Q: What does DFT (r2SCAN) give for the V$_{\mathrm{Ru}}$[0] defect (site 1 of 4) in orthorhombic TaNbRu$_4$Rh$_2$ [Pmm2, #25] (32-atom supercell)?
A: The D(E) averaged from about 0.4 eV below to about 0.4 eV above E$_F$ is 0.929 states/eV per atom.